Simulation summary

Crystal  Symmetry  System  Functional  Remark  Result
ordered In0.25Ga0.75Se0.625S0.375  #156  ε = +1.6% along [11-20], all other strain components zero  SevenNet-0+D3(BJ) (machine-learned potential)  -  energy relative to the unstrained structure 1.525 meV per atom; tension-positive uniaxial stress 1.206 GPa
marcasite-type RuAs2  Pnnm  +1% biaxial strain in the (001) plane  SevenNet-l3i5+D3(BJ) (machine-learned potential)  -  energy relative to the unstrained structure 3.809 meV per atom; avg. in-plane stress (+ = tension) 3.592 GPa
Zr4CuLiSb6  #121  -3% strain applied along the [110] axis  vdW-DF-cx  doubtful  energy relative to the unstrained structure 4.648 meV per atom
ordered Ge0.5Sn0.5S1.5Se0.5  #156  -1.5% (0001) biaxial strain  LDA  -  energy relative to the unstrained structure 4.964 meV per atom; avg. in-plane stress (+ = tension) -2.502 GPa
wurtzite SiGe  P63mc  +3% biaxial strain in the (0001) plane  Tersoff (force field)  -  energy relative to the unstrained structure 22.73 meV per atom; avg. in-plane stress (+ = tension) 5.442 GPa
B3 ZnO  -  +3% (111) biaxial strain  rigid-ion Morse (force field)  -  energy relative to the unstrained structure 16.14 meV per atom; avg. in-plane stress (+ = tension) 7.197 GPa
Ge2Al2Te5  P-3m1  +2.4% biaxial strain in the (0001) plane, other dimensions held  LDA  -  energy relative to the unstrained structure 10.69 meV per atom; avg. in-plane stress (+ = tension) 2.651 GPa
ordered Cd0.2Zn0.8S  #160  +1.5% strain applied along the [0001] axis  Stillinger-Weber (force field)  -  energy relative to the unstrained structure 1.170 meV per atom; tension-positive uniaxial stress 1.171 GPa
Pb2TiNbO6  P4/mmm  -4.5% uniaxial strain along [110], other dimensions held  PBEsol  doubtful  energy relative to the unstrained structure 25.26 meV per atom
AlIn5P6  #115  +1.2% strain applied along the [001] axis  GFN1-xTB (tight binding)  -  energy relative to the unstrained structure 0.540 meV per atom; tension-positive uniaxial stress 0.567 GPa
GaMnCu2Se4  #82  +1.6% biaxial strain parallel to (001), zero out-of-plane strain  PET-OMat-S (machine-learned potential)  -  energy relative to the unstrained structure 4.337 meV per atom; avg. in-plane stress (+ = tension) 1.873 GPa
Mn2Hf  #194  +2% biaxial strain parallel to (11-20), zero out-of-plane strain  PET-MAD-S 1.6 (machine-learned potential)  -  energy relative to the unstrained structure 11.47 meV per atom; avg. in-plane stress (+ = tension) 6.609 GPa
Nb2CaO6  #136  -3.6% (001) biaxial strain  r²SCAN  doubtful  energy relative to the unstrained structure 35.39 meV per atom
Al2CdSe2Te2  #5  +3% (001) biaxial strain  SevenNet-0 (machine-learned potential)  -  energy relative to the unstrained structure 8.846 meV per atom; avg. in-plane stress (+ = tension) 1.515 GPa
Sn6Cu2Pd3Co  #164  -3% strain applied along the [0001] axis  PBEsol  -  energy relative to the unstrained structure 7.247 meV per atom; tension-positive uniaxial stress -4.593 GPa
Sc2AlGaSiO8  Cm  -1% biaxial strain in the (010) plane  PET-MAD-S 1.6 (machine-learned potential)  -  energy relative to the unstrained structure 2.369 meV per atom; avg. in-plane stress (+ = tension) -3.718 GPa
Ni6PtFe  #123  -3% (001) biaxial strain  PET-OMat-S (machine-learned potential)  -  energy relative to the unstrained structure 18.15 meV per atom; avg. in-plane stress (+ = tension) -8.983 GPa
ordered Sn0.125Si0.375Ge0.5  #8  +1.6% biaxial strain parallel to (001), zero out-of-plane strain  LDA  -  energy relative to the unstrained structure 6.692 meV per atom; avg. in-plane stress (+ = tension) 2.922 GPa
NiPtCoFe  #47  -0.8% (001) biaxial strain  EAM (force field)  -  energy relative to the unstrained structure 0.615 meV per atom; avg. in-plane stress (+ = tension) -1.085 GPa
theta-Al2O3  #12  +1.2% strain applied along the [001] axis  MACE-MPA-0 (machine-learned potential)  -  energy relative to the unstrained structure 1.283 meV per atom; tension-positive uniaxial stress 3.505 GPa
ZnAgLa  #187  ε = +2% along [11-20], all other strain components zero  PET-MAD-S 1.6 (machine-learned potential)  -  energy relative to the unstrained structure 2.903 meV per atom; tension-positive uniaxial stress 1.971 GPa
Si8C7Ge  #6  -1% (100) biaxial strain  PET-OMat-S (machine-learned potential)  -  energy relative to the unstrained structure 2.857 meV per atom; avg. in-plane stress (+ = tension) -4.033 GPa
ordered Sr0.5Ca0.5FeO3  #123  -3% (100) biaxial strain  PBE  doubtful  energy relative to the unstrained structure 15.64 meV per atom
ZrSSe  #156  -2.4% strain applied along the [11-20] axis  PET-OMAD-S+D3(BJ) (machine-learned potential)  -  energy relative to the unstrained structure 4.413 meV per atom; tension-positive uniaxial stress -2.680 GPa